DFT results

Task: estimate the HSE06@PBE result for tetragonal RbCaInP$_2$ [P$\bar{4}$m2, #115] (ε$_{biax}$ = -2.4% in the (001) plane).
Answer: calculated E$_g$ (direct) 1.817 eV

Task: estimate the PBE result for monoclinic Fe$_2$BSb [P2$_1$, #4] (ε$_{biax}$ = +2.25% in the (001) plane, all other strains zero).
Answer: net magnetization 0.93 Bohr magnetons per atom

Q: What does SCAN give for tetragonal PbS$_2$ [I4/mcm, #140] (ε$_{biax}$ = +0.5% in the (100) plane)?
A: The E(ε) − E(0) is 0.245 meV atom⁻¹ and the avg. in-plane stress (+ = tension) is 0.345 GPa.

Task: estimate the HSE06@PBE result for orthorhombic Ba$_2$OI$_2$ [Cmmm, #65] (+1% uniaxial deformation along [010]).
Answer: calculated E$_{gap}$ 3.58 eV

Task: estimate the LDA result for hexagonal TaMoS$_4$ [P$\bar{6}$m2, #187] (at 6 GPa).
Answer: electronic DOS in a window of about ±0.2 eV centered on the Fermi energy 0.396 states/eV per atom

Task: estimate the LDA result for ScLuAl2O6 [I-42m].
Answer: calculated E$_g$ (direct) 2.974 eV

Q: What does PBE+D3(BJ) give for trigonal InB$_2$As$_3$ [P$\bar{3}$m1, #164]?
A: The mean atomic volume is 17.3 Å³/atom.

Task: estimate the PBEsol result for trigonal LaCrTeO$_6$ [P$\bar{3}$1c, #163] (+2.25% axial strain along [11$\bar{2}$0] at fixed cross-section).
Answer: net magnetization 0.33 Bohr magnetons per atom

Q: What does PBE0@PBE give for monoclinic Zn$_2$Sn$_3$O$_8$ [C2/m, #12] (at 1.5 GPa)?
A: The calculated E$_{gap}$ is 4.01 eV.

Q: What does PBE give for Fe2Ni2SiP [Pmc21]?
A: The lattice parameter a is 3.547 Å, the cell length b is 6.784 Å and the c-axis lattice parameter is 5.533 Å.

Task: estimate the PBEsol result for tetragonal TiNbC$_2$ [P4/mmm, #123].
Answer: elastic constant C$_{13}$ 122.4 GPa, elastic constant C$_{33}$ 644.8 GPa, elastic constant C$_{44}$ 185.2 GPa, ν (Hill average) 0.209, polycrystalline longitudinal sound velocity 9.434 km/s and polycrystalline transverse sound velocity 5.719 km/s

Q: What does LDA (VWN) give for NbWS3Te [P3m1] (+3% biaxial strain in the (0001) plane)?
A: The calculated E$_{gap}$ is 0.00 eV.

Q: What does WC give for rock-salt NbC [Fm$\bar{3}$m, #225]?
A: The K$_0$ is 318 GPa.
In the lab, NbC (Fm-3m) shows a bulk modulus of 300 GPa (ultrasonic).

Q: What does revPBE give for tetragonal ScPb$_2$NbO$_6$ [P4/mmm, #123] (remark: doubtful)?
A: The harmonic mean of the directional hole effective masses is 0.480 m0.

Task: estimate the PBEsol result for ScAl3N4 [Cm].
Answer: mean atomic volume 11.3 Å³/atom

Q: What does PET-OMat-S (machine-learned potential) give for orthorhombic MoAg [Cmmm, #65] (remark: doubtful: it relaxed to a cell whose proportions differ from the given one's by over 8%)?
A: The min. optical phonon freq. at Γ (imag. as negative) is 116.7 cm^-1.